formula; space group; method; result
Cs2NaInCl4; P2/m; rSCAN; electron effective mass m* 0.69 mₑ
Al₃AsSb₂; No. 44; PBE0; calculated minimum direct energy gap 2.494 eV